Calculated properties

Calculations on Zn2Ge2PAs3 in C2 with HSE yield a calculated smallest direct gap of 1.333 eV. With GGA-PBEsol, we obtain for Nb3CN2 in Immm (shear strain of +3% between the [010] and [001] directions) a density of states within about 0.2 eV of the Fermi level of 0.423 states/eV per atom, an energy relative to the unstrained cell of 3.787 meV/atom and a shear stress of 3.609 GPa.